Simulation summary

crystal  space group  functional  mean force constant of Ni by r2SCAN [N/m]
HfNiH3  Cmcm  r²SCAN, harmonic  137
YbNiIn4  Cmcm  r²SCAN, harmonic  103